HSE06 gives a phosphorus atom occupying a silicon lattice site (P_Si) in quartz (silicon dioxide) (P3₂21, #154) (net spin 1 μB at charge 0 and 0 μB at charge -1, in a metastable form at charge 0) (remark: one charge is never the lowest (negative U); one vibration describes it poorly; such barriers missed their lab check, and real ones can be far lower) a classical electron trapping barrier from configuration-coordinate potential energy curves, defect charge 0 before capture of 0.00 eV, a Marcus barrier for electron capture in charge state 0 of 0.02 eV, a classical barrier for hole capture at charge state -1 (configuration-coordinate diagram) of 1.90 eV and a non-radiative hole-capture barrier by Marcus theory, starting from charge state -1 of 0.47 eV.